First-principles data

## BiTaO4 (I41/amd)
PW91 results
formation energy from the elements: -2.16 eV/atom

## Sn₂Ge₂SSe₃ (Pm)
r2SCAN+rVV10 results
mean atomic volume: 24.8 Å³/atom